{"formula": "LiInCl2", "sg": "I4/mcm", "xc": "r2SCAN+rVV10", "total magnetic moment per atom [μB per atom]": 0.00}
{"formula": "Ta₆SnSi₂", "sg": "I4/mcm", "xc": "DFT-r2SCAN", "total magnetic moment per atom [μB per atom]": 0.00}
{"formula": "NaAgCl₄", "sg": "I4/mcm", "xc": "HSEsol", "total magnetic moment per atom [μB per atom]": 0.00}
{"formula": "KSbSe₂", "sg": "C2/c", "xc": "HSEsol", "computed band gap E_g [eV]": 1.72}
{"formula": "CsTl4BrF4", "sg": "Cmmm", "case": "gap: HSE06, wavelength: 589, thickness: 500", "xc": "r2SCAN+rVV10 with independent particles and HSE06's gap, at 589 nm", "sub-direct-gap refractive index n(589 nm)": 2.05, "optical birefringence at λ = 589 nm (provided ħω is below the direct bandgap)": 0.054}
{"formula": "MnAlB", "sg": "Cmcm", "xc": "DFT-r2SCAN", "total magnetic moment per atom [μB per atom]": 0.00}
{"formula": "Ba2CoUO6", "sg": "Fm-3m", "xc": "r2SCAN+U", "total magnetic moment per atom [μB per atom]": 0.00}
{"formula": "NaMn₂FeO₄", "sg": "I4̄", "xc": "r2SCAN+U", "maximum magnetic moment on an individual atom [μ_B]": 4.01, "spontaneous magnetization [T]": 0.55, "FM stabilisation energy against the most favourable competing order [meV per magnetic atom]": -217}
{"formula": "Ba₄CoFe₃O₁₁", "sg": "I4mm", "xc": "DFT-r2SCAN", "total magnetic moment per atom [μB per atom]": 0.00}
{"formula": "TbNiIn₂", "sg": "Cmcm", "xc": "DFT-PBE", "G [GPa]": 39.1, "tensile modulus [GPa]": 101}
{"formula": "LaCo₄B", "sg": "P6/mmm", "xc": "DFT-PBE", "enthalpy of formation [eV/atom]": -0.20}
{"formula": "MnVF6", "sg": "R-3", "xc": "DFT-PBE", "ρ_calc [g cm⁻³]": 3.18, "energy above the convex hull of competing phases [meV/atom]": -19, "E_coh per atom [eV/atom]": 4.71}